When an anatase-type TiO2–GeO2 superlattice with (100) stacking (1:1 cation layers per repeat, no external stress) is calculated with HSE06 on r2SCAN+rVV10 geometries (remark: not checked against measurements), the energy relative to 0.5 anatase TiO2 + 0.5 rutile GeO2 is 137.5 meV per formula unit.